Calculated properties

Formula, Symmetry, System, Method, Remark, Result
dissociation of adsorbed Ti(CH₂)(CH₃) into adsorbed Ti(CH₃) and CH₂ on Si-terminated C49 TiSi₂(021) (lattice parameters a < c < b), -, -, harmonic transition-state theory on r2SCAN+rVV10//rev-vdW-DF2, the same calculation in rev-vdW-DF2 missed its lab check on barriers, "log10 of the forward rate constant in s⁻¹ (200 °C) 2.8; log10 of the forward rate constant in s⁻¹ (300 °C) 4.5; log10 of the forward rate constant in s⁻¹ (400 °C) 5.8; log10 of the backward rate constant in s⁻¹ (300 °C, per site at unit coverages) 6.3"
underdense amorphous InGaZnO₄ of density 5.24 g/cm³, -, "In atom (bonded to 5 O; 3.31 Å from the defect) at an O vacancy holding one H (charge +1; as H on metal; the missing O was bonded to 2 In and 2 Zn; nearest metals In at 2.2 Å, Zn at 2.3 Å, Zn at 3.2 Å, In at 3.3 Å and Ga at 3.5 Å)", r²SCAN, "such values missed their lab check, which had only other elements; a learned potential made the glass; includes a lasting rearrangement of the glass", quadrupole coupling C_Q of ¹¹⁵In -314 MHz; field-gradient asymmetry η 0.55
added Ru atom in a-La₂Si₂O₇, -, "charge q = +1, EF − E_VBM = Eg/2, mean of the per-cell minimum-energy sites", r²SCAN, not checked against measurements; a learned potential made the glass, solution energy (against bulk Ru) 2.93 eV; solution energy (against a free Ru atom) -3.35 eV
ScCu₂Si₂, "I4/mmm, tetragonal", "(001) single crystal, transport along [100], fully diffuse surface scattering (p = 0)", r2SCAN + a Boltzmann size-effect model, not checked against measurements; its bulk resistivity comes from a calculation that missed its lab check, thin-film resistivity at 295 K (5 nm thick) 18.9 μΩ cm; thin-film resistivity at 295 K (10 nm thick) 14.7 μΩ cm; thin-film resistivity at 295 K (20 nm thick) 12.1 μΩ cm